First-principles data

Formula, Symmetry, Case, Functional, Remark, "E_seg at the site nearest the fault plane, negative for binding [eV]", Δγ per 1% of sites (dilute random solution estimate) [mJ/m²]
Ru, P63/mmc, Hf on Ru's site at the top of the slip by 1/3[1-100] on (0001), r2SCAN meta-GGA, not checked against measurements; the reference site may not be converged, -0.670, -32.9